First-principles data

B diffusion along the coincidence interface of Rh(111) with TiN(001), matched at 16:11 surface cells, rotated by 4.3°, TiN strained by 2.4% and -0.8% | r2SCAN (remark: this method missed its lab check; an idealized interface) | segregation energy from the Rh lattice interior, most stable bulk site as reference (negative = stable segregation): -1.05 eV
Ti diffusion along the Σ11 (113)[1-10] symmetric tilt grain boundary in fcc Rh | PBEsol (remark: the same calculation in r2SCAN missed its lab check) | segregation energy from the Rh lattice interior, most stable bulk site as reference (negative = stable segregation): -0.06 eV